Simulation summary

* CuGaPt (C2/m): r2SCAN meta-GGA electrons per atom (filled shells, Ga 4p) 2.4, band centre from the Fermi level (filled shells, Ga 4p) -4.71 eV
* Ba3Ga3Si2 (Cmcm): r2SCAN meta-GGA mean interband ε2 from 800 to 2500 nm 19
* Na3SbSe3 (P2_13): r2SCAN with spin–orbit coupling valence spin splitting 45 meV, conduction spin splitting 36 meV
* F6Rb3W (P4/mnc): HSE06 hybrid DFT sizes of the largest moments within atomic spheres (W) 1.50 μB